Simulation summary

Task: estimate the HSE06 result for a neutral gallium-on-selenium antisite defect (Ga(Se)) (site 3 of 4) in a sheet of In7GaSe8 (32-atom supercell) (remark: doubtful).
Answer: work function φ 5.39 eV

Task: estimate the PBEsol result for Y2ScGa3O9 in P63, hexagonal.
Answer: cell volume per atom 11.7 Å³ per atom

Q: What does r2SCAN give for a neutral Ca vacancy in Ca2Y2Au3 in R-3m (28-atom cell) (remark: doubtful: the result may have an error that comes from the set-up or the analysis)?
A: The mean outward NN displacement Δr around the defect is -0.038 Å.

Q: What does PBEsol give for Cd3Zn2SeTe2S2 in Pm, monoclinic?
A: The average electron effective mass is 0.08 mₑ.

Task: estimate the sX-LDA result for AgAs2 in P21/c, monoclinic.
Answer: calculated Eg^dir 1.007 eV

Task: estimate the r2SCAN result for the La2Sb (101) surface in P4/nmm, tetragonal (12.3 Å thick film).
Answer: work function φ 2.54 eV

Q: What does HSE06 give for the InGa3AlSb5 (010) surface in Cm, monoclinic (4.4 Å thick film)?
A: The conduction band minimum below the vacuum level is 3.63 eV.

Q: What does r2SCAN+SOC give for the Ca2Pd2Ge (100) surface in C2/c, monoclinic (9.4 Å thick film)?
A: The work function φ is 2.95 eV.

Q: What does PBEsol give for LaYRuPd in F-43m, cubic?
A: The average DOS within approximately ±0.2 eV of the Fermi level is 0.595 states/eV per atom, the average electron speed at the Fermi level is 3.570 10⁵ m/s, the Voigt–Reuss–Hill shear modulus is 23.10 GPa, the Young's modulus (Voigt–Reuss–Hill average) is 64.42 GPa, the single-crystal elastic constant C11 is 135.6 GPa and the single-crystal elastic constant C12 is 84.46 GPa.

Q: What does r2SCAN give for the InVO4-V (001) surface (7.4 Å thick film)?
A: The ionization potential is 6.71 eV.

Task: estimate the r2SCAN result for Pd substituting for Zn in wurtzite ZnTe in P63mc (1 in 18).
Answer: unit-cell edge length a 4.295 Å, c-axis lattice parameter 7.129 Å, average of the 4 shortest interatomic distances from the doping site 2.638 Å and volume change per atom -0.402 %

Task: estimate the r2SCAN result for the Ti2GaN (11-20) surface in R3m, rhombohedral (7.4 Å thick film).
Answer: work function φ 3.25 eV

Task: estimate the r2SCAN result for the CoMoAs2 (10-10) surface in P63/mmc, hexagonal (8.9 Å thick film).
Answer: average DOS within approximately ±0.2 eV of the Fermi level 0.742 states/eV per atom

Task: estimate the PBEsol result for Sr2AsAt in R-3m, rhombohedral.
Answer: Voigt–Reuss–Hill shear modulus 17.31 GPa, Young's modulus (Voigt–Reuss–Hill average) 43.26 GPa, single-crystal elastic constant C11 57.11 GPa, single-crystal elastic constant C12 16.46 GPa, single-crystal elastic constant C13 17.86 GPa and single-crystal elastic constant C33 42.51 GPa

Q: What does PBEsol give for Ir3SeSTe4 in Cm, monoclinic?
A: The formation energy from the elements is -0.32 eV per atom.

Q: What does PET-OMat-S (machine-learned potential) give for the ScMnGe (001) surface in I4/mmm, tetragonal (6.7 Å thick film)?
A: The γ_surf is 0.67 J/m2.